[DFT-LDA] SrNiSeO6 [P312]: bulk elastic modulus = 129 GPa
[DFT (PBEsol)] HfZr2GeC4 [P3m1]: bulk elastic modulus = 152 GPa
[rVV10] tin titanium telluride (Sn2TiTe6) [C2/m]: bulk elastic modulus = 35 GPa
[PET-MAD-S 1.6 (machine-learned potential)] lithium rhodium sulfide (LiRhS2) [P-3m1]: bulk elastic modulus = 79 GPa
[HSE06 hybrid DFT] Hf2Co [I4/mcm]: bulk elastic modulus = 140 GPa
[r2SCAN meta-GGA] rubidium gold bromide (Rb2AuBr) [Fm-3m]: bulk elastic modulus = 16 GPa
[rVV10] intermetallic TiIrCdAl [F-43m]: bulk elastic modulus = 152 GPa
[r2SCAN meta-GGA] YNbO4 [P2/c]: bulk elastic modulus = 162 GPa
[PET-MAD-S 1.6 (machine-learned potential)] scandium titanium nitride (ScTi2N) [Cmmm]: bulk elastic modulus = 117 GPa
[rVV10] CuC4N3 [Ima2]: bulk elastic modulus = 37 GPa
[DFT (PBEsol)] lithium strontium nitride (Li4SrN2) [I4_1/amd]: bulk elastic modulus = 57 GPa
[PET-MAD-S 1.6 (machine-learned potential)] intermetallic NbRuZn2 [P4/mmm]: bulk elastic modulus = 159 GPa